[transition-state theory on ωB97M-V//r2SCAN+rVV10] a-Al₂O₃ slab with 7.2 surface OH per nm², reaction O-[C3H7Cl2Si]* + MoO2Cl2 → O-MoOCl2(O[C3H7Cl2Si])* at a full inhibitor layer of trichloro(propyl)silane (bound by Si(nPr)Cl3 + H* → SiC3H7Cl2* + HCl; 2.7 per nm²), 10 Pa gas pressure, 1.11 nm² cell (remark: not checked against measurements; an unconfirmed saddle; one patch of a glass that a learned potential made; the product can fall back, so it assumes a further step that takes 1 s; the slab has a lower form; with estimated vibrations): log10 of the net rate per site in s⁻¹, ignoring competing reactions (250 °C) = -5.9, log10 of the net rate per site in s⁻¹, ignoring competing reactions (400 °C) = -7.2, log10 of the net rate per site in s⁻¹, ignoring competing reactions (550 °C) = -8.5
[transition-state theory on HSE06-D3(BJ)//r2SCAN+rVV10] amorphous Si₃N₄ film surface with NH₂ and NH site densities of 4.3 and 4.3 nm⁻², respectively, reaction N-H* + Ge2H6 → N-GeH2(GeH3)* + H2, 10 Pa gas pressure, 1.16 nm² cell (remark: r2SCAN+rVV10 missed its lab check on sticking probabilities; its edge-sharing tetrahedra may be unusually reactive; one patch of a glass that a learned potential made; the slab has a lower form; with estimated vibrations): log10 of the net rate per site in s⁻¹, ignoring competing reactions (150 °C) = -14.0, log10 of the net rate per site in s⁻¹, ignoring competing reactions (250 °C) = -11.2, log10 of the net rate per site in s⁻¹, ignoring competing reactions (350 °C) = -9.2, log10 of the net rate per site in s⁻¹, ignoring competing reactions (450 °C) = -7.8
[transition-state theory on optB88-vdW//r2SCAN+rVV10] bare Cu(111), reaction AlMe2(OiPr) → AlMe(OiPr)* + Me* (AlMe2(OiPr) = isopropoxodimethylaluminium), 0.88 nm² cell, gas at 10 Pa (remark: r2SCAN+rVV10 missed its lab check on sticking probabilities; the product can fall back, so it assumes a further step that takes 1 s): log10 of the net rate per site in s⁻¹, ignoring competing reactions (150 °C) = -4.0, log10 of the net rate per site in s⁻¹, ignoring competing reactions (250 °C) = -5.3, log10 of the net rate per site in s⁻¹, ignoring competing reactions (350 °C) = -6.8, log10 of the net rate per site in s⁻¹, ignoring competing reactions (450 °C) = -7.8
[transition-state theory on rev-vdW-DF2//r2SCAN+rVV10] clean Ru(0001), reaction Ru(PhEt)(Et-chd) → Ru(PhEt)* + Et-chd* (Ru(PhEt)(Et-chd) = (1-ethyl-1,4-cyclohexadiene)(ethylbenzene)ruthenium) at a full inhibitor layer of 3-hexyne (bound by hexyne → C6H9* + ½ H2; 3.2 per nm²), 10 Pa gas pressure, 1.57 nm² cell (remark: not checked against measurements; a structure isn't fully relaxed; from a constrained structure, not a true saddle; its electronic state is in doubt; the final products' energy is unknown; the inhibitors move aside, over an unknown barrier; with estimated vibrations): log10 of the net rate per site in s⁻¹, ignoring competing reactions (150 °C) = -89.8, log10 of the net rate per site in s⁻¹, ignoring competing reactions (250 °C) = -72.7, log10 of the net rate per site in s⁻¹, ignoring competing reactions (350 °C) = -61.0
[transition-state theory on HSE06-D3(BJ)//r2SCAN+rVV10] amorphous SiO2 with 4.1 OH per nm², reaction Ru(tmm)(CO)3 → Ru(tmm)(CO)2* + CO (Ru(tmm)(CO)3 = tricarbonyl(trimethylenemethane)ruthenium) at a full inhibitor layer of (dimethylamino)trimethylsilane (bound by SiMe3(NMe2) + H* → SiC3H9* + C2H7N; 2.8 per nm²), less one molecule per cell,, 1.45 nm² cell, gas at 10 Pa (remark: not checked against measurements; one patch of a glass that a learned potential made; the slab has a lower form; with estimated vibrations): log10 of the net rate per site in s⁻¹, ignoring competing reactions (150 °C) = -17.1, log10 of the net rate per site in s⁻¹, ignoring competing reactions (250 °C) = -14.2, log10 of the net rate per site in s⁻¹, ignoring competing reactions (350 °C) = -12.2
[transition-state theory on rev-vdW-DF2//r2SCAN+rVV10] amorphous MoO3 with 4.1 OH per nm² (a model of molybdenum's native oxide), reaction O-[C3H9Si]* + HfCl4 → O-HfCl3* + [C3H9Si]Cl at a full inhibitor layer of (dimethylamino)trimethylsilane (bound by SiMe3(NMe2) + H* → SiC3H9* + C2H7N; 2.7 per nm²), 1.46 nm² cell, gas at 10 Pa (remark: not checked against measurements; an unconfirmed saddle; one patch of a glass that a learned potential made; with estimated vibrations): log10 of the net rate per site in s⁻¹, ignoring competing reactions (150 °C) = -9.3, log10 of the net rate per site in s⁻¹, ignoring competing reactions (250 °C) = -7.7, log10 of the net rate per site in s⁻¹, ignoring competing reactions (350 °C) = -6.6
[transition-state theory on r2SCAN+rVV10] bare C54-TiSi2(001), reaction Hf(NMe2)4 → C8H23HfN4* + H* (by C-H scission; Hf(NMe2)4 = tetrakis(dimethylamido)hafnium) at a full inhibitor layer of acetylacetone (enol) (bound by Hacac → C5H7O2* + H*; 2.6 per nm²), 1.57 nm² cell, gas at 10 Pa (remark: not checked against measurements; other bonds change too; the slab has a lower form; with estimated vibrations): log10 of the net rate per site in s⁻¹, ignoring competing reactions (150 °C) = -21.1, log10 of the net rate per site in s⁻¹, ignoring competing reactions (250 °C) = -18.4, log10 of the net rate per site in s⁻¹, ignoring competing reactions (350 °C) = -16.6
[transition-state theory on optB88-vdW//r2SCAN+rVV10] a-HfO₂ slab with 6.7 surface OH per nm², reaction [C6H5N]H* + Hf(NMe2)4 → [C6H5N]Hf(NMe2)3* + HNMe2 (Hf(NMe2)4 = tetrakis(dimethylamido)hafnium) at a full inhibitor layer of aniline (bound by aniline + OH* → C6H6N* + H2O; 4.2 per nm²), less one molecule per cell,, 10 Pa gas pressure, 1.19 nm² cell (remark: not checked against measurements; one patch of a glass that a learned potential made; with estimated vibrations): log10 of the net rate per site in s⁻¹, ignoring competing reactions (150 °C) = -7.8, log10 of the net rate per site in s⁻¹, ignoring competing reactions (250 °C) = -7.4, log10 of the net rate per site in s⁻¹, ignoring competing reactions (350 °C) = -7.2